Calculated properties

amorphous InGaZnO4, O atom (bonded to 3 Ga; 3.59 Å from the defect) at interstitial H (charge +1; as a hydroxyl; nearest metals Zn at 2.2 Å, In at 2.6 Å, Ga at 2.7 Å, In at 2.8 Å and Ga at 2.9 Å) by DFT (r2SCAN) (remark: such values missed their lab check; a learned potential made the glass) -> quadrupole coupling C_Q of ¹⁷O 5.91 MHz, field-gradient asymmetry η 0.13